With r2SCAN, we obtain for orthorhombic YSbTe (space group Pnma) a r2SCAN gap without the coupling of 0.32 eV.
With r2SCAN, we obtain for tetragonal CaY4In5 (space group P4/mmm) a formation energy of -0.60 eV/atom.
Calculations on C15 TbMn2 (space group Fd-3m) with r2SCAN yield a states at the Fermi level per eV per atom of its element (Tb 5d) of 0.67 and a states at the Fermi level per eV per atom of its element (Mn 3d) of 0.49.
Calculations on hexagonal Sc3Ru3Ge2Si (space group P-62m) with r2SCAN yield an interband ε2 (0.5 eV) of 2.6, an interband ε2 (0.75 eV) of 5.7, an interband ε2 (1 eV) of 28, an interband ε2 (1.25 eV) of 21, an interband ε2 (1.5 eV) of 22 and an interband ε2 (2 eV) of 22.
With r²SCAN+U+rVV10, we obtain for triclinic NH4V3O7 (space group P-1) an energy above hull of 40 meV/atom and a density of 3.24 g/cm³.
Calculations on tetragonal HfPd2Si2 (space group I4/mmm) with r2SCAN yield a colour CIELAB (L*) of 75, a colour CIELAB (a*) of -2, a colour CIELAB (b*) of 7 and a colour CIELAB (C*) of 7.
Calculations on orthorhombic ZnGaON (space group Pmc21) with r2SCAN yield a mean electron effective mass of 0.19 m_e.
Calculations on orthorhombic TbPt2Si (space group Pnma) with r2SCAN yield a colour CIELAB (L*) of 77, a colour CIELAB (a*) of -2, a colour CIELAB (b*) of 3 and a colour CIELAB (C*) of 4.
With r2SCAN, we obtain for triclinic Na2CuAuF8 (space group P-1) a volume of 13.8 Å³/atom.
With r²SCAN+U+rVV10, we obtain for trigonal Mo3SCl7 (space group P3m1) a hole mass (in the ab plane) of 1.8 m_e and a hole mass (along c) of 2.1 m_e.
Calculations on orthorhombic La6PtAg5 (space group Cmmm) with r2SCAN (remark: metallic, and in good metals electrons carry most of the heat) yield a bulk over shear modulus of 3.77, a longitudinal sound speed of 3.17 km/s, a transverse sound speed of 1.40 km/s, a mean sound speed of 1.59 km/s, a Debye temperature of 157 K and a minimum lattice thermal conductivity of 0.37 W/(m K).
With r2SCAN, we obtain for CaBi15Ti12O48 (space group P1) a mean electron effective mass of 6.10 m_e.